crystal & functional & energy relative to the starting structure [eV] \\
\hline
Si: silicon with 2 C, 1 N and 1 H added, and 1 Si removed, structure c61825 & PBEsol & 0.49 \\
HfO2: monoclinic HfO2 with 2 N and 1 O added, structure ea1f0c & PBEsol & -3.72 \\
SiO2: α-quartz with 2 O added, structure 9a8b66 & PBEsol & -3.15 \\
ZrO2: monoclinic ZrO2 with 1 C and 1 Y added, and 1 Zr removed, in charge state −1, structure 4ad6f3 & PBEsol & -0.19 \\
WS2: monolayer WS2 with 1 Au, 1 P and 1 W added, and 2 S removed, structure 94d4b5 & PBEsol & -0.69 \\
Al2O3: the α-Al2O3(0001) surface with 2 Cl and 2 H added, structure daf553 & PBEsol & -1.09 \\